{"compound": "wurtzite MgO", "space_group": "P63mc", "system": "(11-20) surface, 8.3 Å film", "method": "rigid-ion Morse (force field)", "surface energy [J/m2]": 1.28, "measured": "MgO (Fm-3m): surface energy 1.2 J/m² (single crystal, solid-vapour)"}
{"compound": "In2Ga2AlAs5", "space_group": "R3m", "system": "(11-20) surface, 4.2 Å film", "method": "SevenNet-l3i5 (machine-learned potential)", "surface energy [J/m2]": 0.41}
{"compound": "ordered CdS0.75Te0.25", "space_group": "R-3m, rhombohedral", "system": "(11-20) facet, thickness t = 7.8 Å", "method": "DFT-r2SCAN", "surface energy [J/m2]": 0.51}
{"compound": "PtPdTe4", "space_group": "P21/c, monoclinic", "system": "(001) facet, thickness t = 13.3 Å", "method": "WC", "remark": "doubtful: it includes the strain energy of another functional's geometry", "surface energy [J/m2]": 0.51}
{"compound": "Cu2InAlO4", "space_group": "C2/m, monoclinic", "system": "(010) facet, thickness t = 6.0 Å", "method": "SevenNet-l3i5+D3(BJ) (machine-learned potential)", "surface energy [J/m2]": 1.04}
{"compound": "VMnSi4", "space_group": "C2/m", "system": "(100) surface, 11.3 Å film", "method": "MACE-MPA-0 (machine-learned potential)", "surface energy [J/m2]": 1.53}
{"compound": "RbO3Cl", "space_group": "R3m, rhombohedral", "system": "(11-20) facet, thickness t = 6.1 Å", "method": "DFT-PBE", "surface energy [J/m2]": 0.11}
{"compound": "ordered Ge0.5Si0.5O2", "space_group": "Pmn21, orthorhombic", "system": "(100) facet, thickness t = 4.2 Å", "method": "DFT-PBE", "remark": "doubtful: it includes the strain energy of another functional's geometry", "surface energy [J/m2]": 1.98}
{"compound": "Cu3Ni", "space_group": "Pm-3m", "system": "(111) surface, 8.2 Å film", "method": "DFT-r2SCAN", "remark": "doubtful: it includes the strain energy of another functional's geometry", "surface energy [J/m2]": 1.72}
{"compound": "aluminum", "system": "(110) facet, thickness t = 8.5 Å", "method": "DFT-r2SCAN", "remark": "doubtful: it includes the strain energy of another functional's geometry", "surface energy [J/m2]": 1.14, "measured": "Al (Fm-3m): mean surface energy 1.1 J/m² (300 K, approximate)"}
{"compound": "rock-salt indium(III) phosphide", "system": "(110) facet, thickness t = 3.9 Å", "method": "PET-OMat-S (machine-learned potential)", "surface energy [J/m2]": 0.39, "measured": "InP (F-43m): surface energy 0.86 J/m² ((110) face, fracture surface energy)"}
{"compound": "Li2GeWO6", "space_group": "R-3", "system": "(11-20) surface, 10.1 Å film", "method": "revPBE", "remark": "doubtful: it includes the strain energy of another functional's geometry", "surface energy [J/m2]": 0.70}
{"compound": "Mn2FeCo", "space_group": "Immm, orthorhombic", "system": "(010) facet, thickness t = 3.9 Å", "method": "DFT-PBEsol", "remark": "doubtful", "surface energy [J/m2]": 2.77}
{"compound": "CoNbO4", "space_group": "C2/m, monoclinic", "system": "(110) facet, thickness t = 10.8 Å", "method": "DFT-PBEsol", "surface energy [J/m2]": 1.03}
{"compound": "GeSb2Se4", "space_group": "R-3m, rhombohedral", "system": "(11-20) facet, thickness t = 7.6 Å", "method": "DFT-r2SCAN", "remark": "doubtful: it includes the strain energy of another functional's geometry", "surface energy [J/m2]": -0.38}
{"compound": "ScAuGe", "space_group": "P63mc", "system": "(11-20) surface, 6.5 Å film", "method": "WC", "remark": "doubtful: it includes the strain energy of another functional's geometry", "surface energy [J/m2]": 1.60}